First-principles data

Calculations on Ta3NTe3 (space group P6_3/m, No. 176) (element: Te) with r2SCAN, harmonic yield an RMS displacement of Te along one axis at 298 K (r2SCAN) of 0.072 Å.